With DFT-HSE06, we obtain for the (11-20) surface of hexagonal CsVCl3 (P63/mmc) (10.8 Å film) (remark: not the ground state) an ionization potential of 4.68 eV. Calculations on Sc2Ag2C (R-3m) with PET-OMAD-S (machine-learned potential) yield an elastic tensor component C44 of 34.13 GPa, a Poisson's ratio (Voigt–Reuss–Hill average) of 0.320, a polycrystalline longitudinal elastic wave velocity v_l of 4.511 km s⁻¹, a transverse wave speed c_T in a polycrystalline solid of 2.322 km s⁻¹ and a Debye temperature from elastic wave velocities of 302.7 K. With DFT-PBEsol, we obtain for Y3MnAlPS6 (P1) (middle pair) (remark: not the ground state; doubtful) a defect pairing energy (negative when pairing is favourable) of 0.554 eV. Calculations on a gold-on-tungsten substitution (AuW) in tetragonal WO3 (P4/nmm) (on 1 of 8 sublattice sites) with DFT-r2SCAN yield a lattice parameter along the a axis of 5.374 Å, a lattice parameter c of 3.857 Å, a ⟨d_NN⟩ (dopant site, 6-fold coordination) of 1.950 Å and a per-atom volume change ΔV/V_0 of -0.659 %. Calculations on a neutral Pt vacancy (site 1 of 4) in Mn2Pt9Pd (P4/mmm) (48-atom cell) with DFT-r2SCAN (remark: doubtful) yield a M_tot per cell of 40.19 μB. Calculations on a bismuth-on-tin substitution (BiSn) (site 1 of 2) in Sn6AsTe3S2 (C2/m) (on 1 of 18 sublattice sites) with DFT-HSE06 yield a D(E) averaged from about 0.4 eV below to about 0.4 eV above E_F of 0.219 states/eV per atom. Calculations on a (101)-oriented surface of intermetallic Nb2Co (I4/mcm) (slab thickness = 7.7 Å) with DFT-r2SCAN yield a work function of 4.10 eV. Calculations on a neutral sulfur-site vacancy (v_S) (site 1 of 4) in zirconium titanium vanadium sulfide (Zr2TiVS8) (P-3m1) (36-atom simulation cell, with respect to the elemental phases) with rVV10 yield a formation enthalpy of 1.84 eV. Calculations on SrSeO3 (Pnma) with SCAN+rVV10 yield a calculated largest energy gap near the Fermi level of 4.346 eV and a calculated energy of the lowest unoccupied state relative to the highest occupied state of 4.346 eV. With r²SCAN+D3(BJ), we obtain for a 2D slab of ordered Zr0.6Ti0.4S2 (C2/m) (2L) (remark: doubtful) a calculated minimum direct band gap of 0.802 eV. With MACE-MPA-0 (machine-learned potential), we obtain for an arsenic-on-phosphorus substitution (AsP) in Ag3PO4 (R3c) (on 1 of 8 sublattice sites) a ΔE_sub of 3.66 eV. With PET-OMat-S (machine-learned potential), we obtain for intermetallic Cd4Au4InSn3 (P-43m) a K_0 of 63 GPa. Calculations on a (101)-oriented surface of intermetallic HfTi2Zn3 (P4/mmm) (slab thickness = 12.0 Å) with r²SCAN+SOC yield a work function of 3.89 eV. With HISS, we obtain for a gallium-on-silicon substitution (GaSi) in iron cobalt silicide (FeCoSi) (Pnma) (12.5% Ga doping) a D(E) averaged from about 0.4 eV below to about 0.4 eV above E_F of 0.150 states/eV per atom, an electron spin polarization in an energy window around E_F of 29.31 %, a M_tot per cell of 33 μB and a highest spin magnetic moment among all atomic sites of 3.146 μB. With DFT-HSE06, we obtain for yttrium cobalt silicide (YCo2Si2) (I4/mmm) a D(E) averaged from about 0.4 eV below to about 0.4 eV above E_F of 0.239 states/eV per atom. With DFT-r2SCAN, we obtain for a neutral Cs vacancy in Cs2N3Br (P4/mbm) (24-atom cell) an average outward movement of the atoms coordinating the defect site of 0.187 Å and a max. displacement of host atoms of 0.456 Å. Calculations on a neutral zinc-site vacancy (VZn) (site 5 of 7) in ordered Cd0.125Zn0.875S0.75Se0.25 (P1) (32-atom supercell) with DFT-PBEsol (remark: doubtful: the moment doesn't fit the electron count, so bands are partly filled on this k-mesh) yield a M_tot per cell of 0.584 μB and a highest spin magnetic moment among all atomic sites of 0.136 μB. Calculations on a (11-20)-oriented surface of intermetallic SrGa5 (P6/mmm) (slab thickness = 4.6 Å) with DFT-r2SCAN yield a work function of 3.83 eV. Calculations on a neutral C interstitial in ScCu5Ga7 (C2) (26-atom cell) with DFT (LDA) yield a D(E) averaged from about 0.4 eV below to about 0.4 eV above E_F of 0.273 states/eV per atom. With revTPSS, we obtain for a (001)-oriented surface of PtSbAs (P213) (slab thickness = 12.4 Å) an electron affinity χ of 4.74 eV. With WC, we obtain for a hafnium-on-lead substitution (HfPb) in tetragonal PbTiO3 (on 1 of 8 sublattice sites) a calculated largest energy gap near the Fermi level of 2.403 eV and a calculated energy of the lowest unoccupied state relative to the highest occupied state of 0.000 eV. Calculations on intermetallic MnCo3Ga4 (P4/mmm) with DFT-PBEsol yield a lowest optical phonon frequency at Γ (imaginary shown as negative) of 91.79 1/cm. Calculations on intermetallic Au2Ag5Zn4 (C2/m) with DFT-HSE06 yield a D(E) averaged from about 0.4 eV below to about 0.4 eV above E_F of 0.201 states/eV per atom. With vdW-DF2, we obtain for a (11-20)-oriented surface of niobium vanadium carbide (NbV2C2) (R-3m) (slab thickness = 10.5 Å) (remark: doubtful: it includes the strain energy of another functional's geometry) a surface energy per unit area of 2.62 J/m².